{"compound": "ThSe2", "space_group": "Pnma", "experiment": "density 8.5 g/cm³ (PbCl2 type, X-ray density, X-ray diffraction)", "method": "r2SCAN+rVV10", "density [g/cm³]": 8.48, "energy above competing phases [meV/atom]": -91, "cohesive energy [eV/atom]": 5.96}
{"compound": "BaMg2Te3", "space_group": "#12", "method": "r2SCAN meta-GGA", "density [g/cm³]": 4.89, "energy above competing phases [meV/atom]": 93, "cohesive energy [eV/atom]": 3.37}
{"compound": "Na3V5O12", "space_group": "P-1", "method": "r2SCAN+U", "density [g/cm³]": 3.64, "energy above competing phases [meV/atom]": -26}
{"compound": "AuAl", "space_group": "I41/amd", "experiment": "AuAl (distorted MnP (B31) type, P21/m): density 11 g/cm³ (X-ray density, Guinier X-ray diffraction)", "method": "r2SCAN meta-GGA", "density [g/cm³]": 10.70, "energy above competing phases [meV/atom]": 30, "cohesive energy [eV/atom]": 3.89, "states at Fermi level [per eV per atom]": 0.22}
{"compound": "HfVF6", "space_group": "#225", "method": "r2SCAN meta-GGA", "density [g/cm³]": 4.25, "energy above competing phases [meV/atom]": 0, "cohesive energy [eV/atom]": 5.73}
{"compound": "LaVO4 (lanthanum vanadate)", "space_group": "#180", "method": "r2SCAN meta-GGA", "density [g/cm³]": 3.93, "cohesive energy [eV/atom]": 6.55}
{"compound": "Ba2NiAs2", "space_group": "Cmcm", "method": "r2SCAN meta-GGA", "density [g/cm³]": 5.90, "energy above competing phases [meV/atom]": 131, "cohesive energy [eV/atom]": 3.83, "states at Fermi level [per eV per atom]": 0.37}
{"compound": "SrCoPd", "space_group": "#11", "method": "r2SCAN meta-GGA", "density [g/cm³]": 6.54, "energy above competing phases [meV/atom]": 47, "cohesive energy [eV/atom]": 3.90, "states at Fermi level [per eV per atom]": 0.40}
{"compound": "HfFeSi2", "space_group": "Immm", "method": "r2SCAN meta-GGA", "density [g/cm³]": 8.64, "energy above competing phases [meV/atom]": 2, "cohesive energy [eV/atom]": 5.67, "states at Fermi level [per eV per atom]": 0.41}
{"compound": "CaCr2Bi2", "space_group": "#11", "method": "r2SCAN meta-GGA", "density [g/cm³]": 7.80, "energy above competing phases [meV/atom]": 83, "cohesive energy [eV/atom]": 3.02, "states at Fermi level [per eV per atom]": 0.21}
{"compound": "Ag2HgGeTe4", "space_group": "#112", "method": "r2SCAN+rVV10", "density [g/cm³]": 6.54, "energy above competing phases [meV/atom]": 32, "cohesive energy [eV/atom]": 2.71, "states at Fermi level [per eV per atom]": 0.14}
{"compound": "TiVO4(NO3)", "space_group": "#44", "method": "r2SCAN+rVV10", "density [g/cm³]": 2.85, "energy above competing phases [meV/atom]": 26, "cohesive energy [eV/atom]": 5.41}
{"compound": "Co2FeRuS5", "space_group": "#12", "method": "r2SCAN+rVV10", "density [g/cm³]": 4.85, "energy above competing phases [meV/atom]": 290, "cohesive energy [eV/atom]": 4.41, "states at Fermi level [per eV per atom]": 0.38}
{"compound": "Ag4PtSe3", "space_group": "#14", "method": "r2SCAN+rVV10", "density [g/cm³]": 9.06, "energy above competing phases [meV/atom]": 42, "cohesive energy [eV/atom]": 3.53}
{"compound": "AlNbMoO7", "space_group": "#62", "method": "r2SCAN+rVV10", "density [g/cm³]": 3.80, "energy above competing phases [meV/atom]": 74, "cohesive energy [eV/atom]": 6.29}
{"compound": "Bi2SO5", "space_group": "C2", "method": "r2SCAN+rVV10", "density [g/cm³]": 7.74, "energy above competing phases [meV/atom]": 26, "cohesive energy [eV/atom]": 4.26}